Simulation summary

Task: estimate the r2SCAN result for NiYSi (P6_3/mmc, no. 194).
Answer: calculated density 5.35 g/cm^3, energy relative to competing phases 21 meV atom⁻¹, atomisation energy per atom 5.30 eV/atom and N(EF) 0.84 per eV per atom